Simulation summary

[DFT (r2SCAN)] trivanadium tetrasulfide [P6_3/m, no. 176]: 3d-projected electron count per V site in the occupied bands = 3.8, barycentre of the filled part of the V 3d band referenced to the Fermi energy = -2.22 eV, 3p-projected electron count per S site in the occupied bands = 4.7, barycentre of the filled part of the S 3p band referenced to the Fermi energy = -4.03 eV
[r²SCAN+rVV10] Tl3PmAc2S6 [C2/m]: CBM effective mass = 1.10 m_0